We ran r2SCAN meta-GGA on CuAg2TeS3I in #8 (remark: doubtful: it includes the strain energy of another functional's geometry) and found that its energy of formation is -0.18 eV/atom.

We ran PBE0@PBE on a (110) thin film of GaSb (about 11 Å thick, with As for the outermost Sb) and found that its electron affinity is 3.76 eV.

We ran HSE06 hybrid DFT on the (11-20) surface of Sn2SbBr in P-6m2 (6.4 Å film) and found that its work function is 4.73 eV.

When PbTi3 in #194 is calculated with DFT-LDA, the volume is 17.4 Å³/atom.